At the r2SCAN level, Dy2Mo3Si4 (P21/c) shows an elastic constant (C11) of 294 GPa, an elastic constant (C12) of 113 GPa, an elastic constant (C13) of 94.2 GPa, an elastic constant (C22) of 290 GPa, an elastic constant (C23) of 88.2 GPa and an elastic constant (C33) of 322 GPa. At the r2SCAN+rVV10 level, Cd2ZnSe3 (Imm2) shows an elastic constant (C44) of 26.6 GPa, an elastic constant (C55) of 26.1 GPa and an elastic constant (C66) of 10.2 GPa. At the r2SCAN+U level, Ba2CoUO6 (Fm-3m) shows an elastic constant (C11) of 178 GPa, an elastic constant (C12) of 93.6 GPa and an elastic constant (C44) of 56.4 GPa. According to r2SCAN, CuAgAu (C2/m) has an elastic constant (C46) of -12.0 GPa. At the r2SCAN+rVV10 level, Ba2LaAl2As4 (C2/m) shows an elastic constant (C44) of 17.2 GPa, an elastic constant (C55) of 23.0 GPa, an elastic constant (C66) of 32.8 GPa, an elastic constant (C15) of 1.6 GPa, an elastic constant (C25) of 2.1 GPa and an elastic constant (C35) of 2.6 GPa. According to r2SCAN+rVV10, C10H7F2N3O (P-1) has an elastic constant (C11) of 19.3 GPa, an elastic constant (C12) of 11.6 GPa, an elastic constant (C13) of 13.4 GPa, an elastic constant (C22) of 34.1 GPa, an elastic constant (C23) of 10.1 GPa and an elastic constant (C33) of 16.0 GPa. According to r2SCAN, Ni2IrCu (Cmmm) has an elastic constant (C11) of 383 GPa, an elastic constant (C12) of 191 GPa, an elastic constant (C13) of 123 GPa, an elastic constant (C22) of 315 GPa, an elastic constant (C23) of 200 GPa and an elastic constant (C33) of 436 GPa. According to r2SCAN+rVV10, RbIn3S5 (P2/m) has an elastic constant (C46) of 6.4 GPa.